Calculated properties

crystal, space group, case, functional, V/N [A^3/atom]
TaWGeSi₃, #99, -, WC, 14
CaAl₂Se₃S, #37, -, r2SCAN, 25
Cu2CdSiSTe2Se, Cm, -, r2SCAN, 24
RbCdBiI₆, #149, 6 GPa, HSE06, 37